1. Ta2NbPt3Al6 (Cmmm): HSE06 atomic volume 15.5 A^3/atom
2. L12 CrNi3: PBEsol lowest q = 0 optical phonon frequency ν_opt (minus sign if imaginary) 219.2 cm-1
3. LaYCu2O2Te2 (P4mm): HSE06 calculated E_g 1.99 eV
4. ZrMoSi6 (P4/mmm), at the lattice parameters of ZrMoAl6: PBEsol+SOC DOS near E_F (about ±0.2 eV) 0.690 states/eV per atom, largest atomic spin magnetic moment 0.332 μ_B, magnitude of the largest atomic orbital magnetic moment 0.011 μ_B
5. Sr4SSe3 (Pmmm): DD-r2SCANH calculated smallest direct gap 3.921 eV
6. Pd2In3 (P-3m1), +2.4% uniaxial strain along [0001], other dimensions held: r2SCAN+SOC DOS near E_F (about ±0.2 eV) 0.279 states/eV per atom, uniaxial normal stress (compression negative) 4.020 GPa
7. Sn3SeS (Cmcm): HSE06 calculated E_g 0.00 eV
8. Ba2Ag (P-3m1): WC ρλ perpendicular to the c-axis 25.59 10⁻¹⁶ Ω m², ρλ along the c-axis 19.80 10⁻¹⁶ Ω m²
9. CuAlGe2O6 (R3), at 8 GPa: optB88-vdW calculated E_g 0.32 eV
10. rhombohedral lanthanum aluminate (R-3c), +1% uniaxial strain parallel to [11-20]: r2SCAN mean transverse normal strain -0.245 %
11. HfGe (Cmcm): PBEsol atomic volume 17.8 A^3/atom
12. delta′-Ti2N (I41/amd), -1% biaxial strain in the (001) plane: PBEsol (remark: without LO-TO splitting) ω_max(Γ) 666 cm-1
13. HgSnZn2Te4 (C2/m): r2SCAN+SOC (remark: doubtful: it includes the strain energy of another functional's geometry) heat of formation -0.21 eV per atom
14. AgGaSnO4 (I-4): r2SCAN+D3(BJ) (remark: doubtful) mean high-frequency relative permittivity 3.823, orientationally averaged refractive index in the long-wavelength limit 1.955
15. HfZrRu2As2 (P-4m2): LDA DOS near E_F (about ±0.2 eV) 1.188 states/eV per atom
16. AuNO2F6 (P2/m), at 1.5 GPa: rVV10 (remark: without LO-TO splitting) ω_max(Γ) 2312 cm-1